Calculated properties

compound & space group & case & method & result \\
\hline
rhombohedral ordered In$_{0.5}$Ga$_{0.5}$AlO$_3$ & R3, No. 146 & +1.2% isotropic strain within the (0001) plane & PBE & mean atomic volume 10.3 Å^3/atom \\
gallium(II) sulfide (GaS) & - & nanosheet, biaxial strain ε$_∥$ = -1.2% & RPBE & valence band maximum below the vacuum level 6.22 eV \\